DFT results

We ran r2SCAN+rVV10 on the reaction SiH(NMe2)3 → Si(NMe2)3* + H* (SiH(NMe2)3 = tris(dimethylamino)silane) on clean Cu(111) (A = 0.88 nm² per cell) and found that its Bader partial charge on the reacting Cu atom in the transition-state structure is -0.01 e, its Bader partial charge on the reacting Si atom in the transition-state structure is 2.84 e and its Bader partial charge on the reacting H atom in the transition-state structure is -0.55 e.